## Ba2MgCu [R3m]
SG4 results
formation energy per atom: 0.04 eV atom⁻¹

## ordered Hf0.25Zr0.75C [Pm-3m, no. 221], in the HfNb3C4 lattice
HSE results
electronic density of states near the Fermi level (within about 0.2 eV): 0.079 states/eV per atom